Formula, Symmetry, System, Theory, Remark, Energy of formation [eV]
Cd₄Se₄TeZn, Cm, "neutral selenium-site vacancy (site 4 of 4), supercell size: 30 atoms, reference: pure elements", GGA-PBE, -, 2.78
AlBNP, P6̄m2, "neutral phosphorus-site vacancy, biaxial ε∥ = +1.5%, (0001) plane in the ordered lattice's basis, cell size 48 atoms, μi at pure-element values", MACE-MPA-0 (machine-learned potential), doubtful: it includes the strain energy of another functional's geometry, 5.24